ScMg$_4$Rh$_5$ (P4/mmm) by r2SCAN meta-GGA → L* 78, colour parameter a* 1, yellowness (b*) 5, chroma (C*$_{ab}$) 5
Ti$_3$NbAl$_3$ (P6$_3$/m) by r2SCAN meta-GGA → second-order elastic constant C$_{11}$ 235 GPa, second-order elastic constant C$_{12}$ 75.6 GPa, second-order elastic constant C$_{13}$ 82.9 GPa, second-order elastic constant C$_{33}$ 222 GPa, second-order elastic constant C$_{44}$ 67.2 GPa
C$_2$H$_5$Cl$_5$GaP$_5$ (P2$_1$/c) by r2SCAN+rVV10 → volume per atom 19 Å^3/atom
YIn$_3$Se$_4$ (R$\bar{3}$m) by r2SCAN+rVV10 → Y 4d orbital occupancy per atom 1.8, In 5s orbital occupancy per atom 1.6, band center ε_5s − E$_{VBM}$ of occupied In states -4.50 eV, In 5p orbital occupancy per atom 1.2, Se 4p orbital occupancy per atom 4.6, band center ε_4p − E$_{VBM}$ of occupied Se states -3.53 eV
Ti$_4$C$_2$SbSe (P$\bar{6}$m2), 121Sb Mössbauer parameters by r2SCAN meta-GGA → isomer shift (IS) at the Sb site relative to InSb -0.12 mm/s, Sb quadrupole coupling constant 11.35 mm/s, V$_{zz}$ at the Sb nucleus -25.9 ×10²¹ V/m², η of the EFG at Sb 0.00
NaMgVCl$_6$ (P$\bar{3}$1c) by r2SCAN+U → m* of holes parallel to the (001) plane 4.2 m₀, hole effective mass along the c axis 38 m₀
Sc4BS3 (Cmmm) by r2SCAN meta-GGA → ΔH$_f$ -1.8 eV/atom
Sr2ZnGeN (P21/m) by r2SCAN meta-GGA → Zn 3d orbital occupancy per atom 9.9, barycentre of the filled part of the Zn 3d band referenced to the Fermi energy -6.84 eV, Ge 4s orbital occupancy per atom 1.7, barycentre of the filled part of the Ge 4s band referenced to the Fermi energy -7.67 eV, Ge 4p orbital occupancy per atom 3.9, barycentre of the filled part of the Ge 4p band referenced to the Fermi energy -1.19 eV
Tb3NTe3 (P21/c) by r2SCAN+rVV10 → Te 5p orbital occupancy per atom 4.6, band center ε_5p − E$_{VBM}$ of occupied Te states -2.16 eV
TiFeRuIr (F$\bar{4}$3m) by r2SCAN meta-GGA → mean Bader charge on titanium atoms 1.55 e, mean Bader charge on iron atoms 0.65 e, mean Bader charge on ruthenium atoms -0.72 e, mean Bader charge on iridium atoms -1.49 e
KCaNb$_2$O$_6$F (Imma) by r2SCAN shifted to the HSE06 gap → static refractive index n(0) 2.08, optical permittivity ε$_{opt}$ 4.35, refractive index n (λ = 589 nm) 2.16, long-wavelength Δn 0.046, birefringence at 589 nm 0.054, Abbe coefficient 21
Ce$_3$InS$_6$ (P2$_1$2$_1$2) by r2SCAN meta-GGA → ΔH$_f$ -2.0 eV/atom
Ag2BeSnSe4 (I-4) by r2SCAN+rVV10 shifted to the HSE06 gap → index of refraction at 589 nm for light polarized perpendicular to the c-axis 3.27, refractive index n$_c$ at 589 nm 3.22
Ba4GdSbO8 (Cmmm) by r2SCAN meta-GGA → average gadolinium spin moment with its induced spin polarisation included 7 Bohr magnetons
SrTe$_2$ (I4/mcm) by r2SCAN+rVV10 → energy separation between the two highest valence bands 1.16 eV
ZrCu$_6$Si$_2$ (P4/mmm) by r2SCAN meta-GGA → Zr 4d PDOS at E$_F$ (states/eV/Zr atom) 0.76, Cu 3d PDOS at E$_F$ (states/eV/Cu atom) 0.12, Si 3p PDOS at E$_F$ (states/eV/Si atom) 0.31
Y2CoPt4Ge3 (P-4m2) by r2SCAN meta-GGA → m(Co) 2.05 Bohr magnetons
AgPt$_3$O$_6$ (Cmmm) by r2SCAN meta-GGA (remark: metallic, and in good metals electrons carry most of the heat) → ratio of bulk modulus to shear modulus 3.13, longitudinal elastic wave velocity (v$_l$) 5.22 km/s, v$_t$ 2.47 km/s, mean sound velocity v$_m$ 2.78 km/s, Debye temperature θ$_D$ 365 K, lower limit of lattice thermal conductivity 1.1 W/m·K
Ni2PdCu9 (P4/mmm) by r2SCAN meta-GGA → mean Bader atomic volume of nickel 11.5 Å3, mean Bader atomic volume of palladium 15.4 Å3, mean Bader atomic volume of copper 11.1 Å3
Nb$_2$P$_4$O$_{15}$ (P2$_1$) by r2SCAN meta-GGA → m$_h$ at 7° to [100] 21 m₀, m*$_h$,b 27 m₀
cotunnite-type tin(II) chloride (Pnma) by r2SCAN+rVV10 → ratio of bulk modulus to shear modulus 2.12, longitudinal elastic wave velocity (v$_l$) 2.91 km/s, v$_t$ 1.57 km/s, mean sound velocity v$_m$ 1.75 km/s, Debye temperature θ$_D$ 175 K, lower limit of lattice thermal conductivity 0.38 W/m·K
NiHfCl$_6$ (P$\bar{3}$1c) by HSE06 hybrid DFT → calculated energy gap 4.6 eV
Sc$_4$Ni$_2$PdCu (R$\bar{3}$m) by r2SCAN meta-GGA → Sc 3d PDOS at E$_F$ (states/eV/Sc atom) 0.58, Ni 3d PDOS at E$_F$ (states/eV/Ni atom) 0.40, Pd 4d PDOS at E$_F$ (states/eV/Pd atom) 0.17, Cu 3d PDOS at E$_F$ (states/eV/Cu atom) 0.091
PbUTe$_2$O$_8$ (P2$_1$/c) by r2SCAN+rVV10 shifted to the HSE06 gap → static refractive index n(0) 2.17, optical permittivity ε$_{opt}$ 4.69, refractive index n (λ = 589 nm) 2.24, long-wavelength Δn 0.114, birefringence at 589 nm 0.127, Abbe coefficient 20